First-principles data

monoclinic LiHf<sub>2</sub>N<sub>3</sub> (space group C2/m) was studied in evGW0@r2SCAN, where its calculated band-gap energy equals 2.87 eV.
Within HSEsol, tetragonal La<sub>4</sub>Au<sub>6</sub>CuAgAl<sub>8</sub> (space group I-42m) is found to have a calculated band-gap energy of 0.00 eV.
tetragonal TiRh<sub>8</sub> (space group I4/mmm) was studied in HSE06, where its calculated band-gap energy equals 0.00 eV.
Within PBEsol, tetragonal VNiGa(110) (space group I4mm) (3.8 Å slab) is found to have a calculated band-gap energy of 0.00 eV.
Within r2SCAN+SOC, WMo (space group Fd-3m) is found to have a calculated band-gap energy of 0.00 eV.
A (110)-oriented slab of MoNi<sub>2</sub>Zn (around 7 angstroms thick, outermost molybdenum swapped out for titanium) was studied in HSE06, where its calculated band-gap energy equals 0.00 eV.
Within HSE06, tetragonal LaAg<sub>4</sub>Al<sub>2</sub>(100) (space group I4/mmm) (7.0 Å slab) is found to have a calculated band-gap energy of 0.00 eV.
Within HSE06, a (001)-oriented slab of Ni<sub>5</sub>GeAs<sub>2</sub> (thickness: approx. 11 Å, indexing: ordered cell) is found to have a calculated band-gap energy of 0.00 eV.
orthorhombic cesium dihydrogen phosphate (space group Fdd2) was studied in HSE06, where its calculated band-gap energy equals 6.95 eV.
monoclinic Cs<sub>2</sub>Al<sub>2</sub>P<sub>2</sub>S(010) (space group C2/m) (9.9 Å slab) was studied in TASK, where its calculated band-gap energy equals 2.80 eV.
Within LDA, tetragonal ScAg<sub>2</sub>Zn(110) (space group P4mm) (11.7 Å slab) is found to have a calculated band-gap energy of 0.00 eV.
tetragonal SrLa<sub>4</sub>Ag<sub>5</sub>(110) (space group P4/mmm) (8.0 Å slab) was studied in HISS, where its calculated band-gap energy equals 0.00 eV.
tetragonal BaNiSnGe<sub>2</sub>(100) (space group I4mm) (9.1 Å slab) was studied in LDA, where its calculated band-gap energy equals 0.00 eV.
Within r2SCAN+rVV10, monoclinic Ru<sub>4</sub>Co<sub>3</sub>Ir<sub>5</sub> (space group C2) is found to have a calculated band-gap energy of 0.00 eV.
Within PBEsol, tetragonal CaCoNiGe<sub>2</sub>(100) (space group I-4m2) (5.9 Å slab) is found to have a calculated band-gap energy of 0.00 eV.
Within r2SCAN+SOC, the (001) surface of Ti4Pd (space group I4/mmm) (8.5 Å film) is found to have a calculated band-gap energy of 0.00 eV.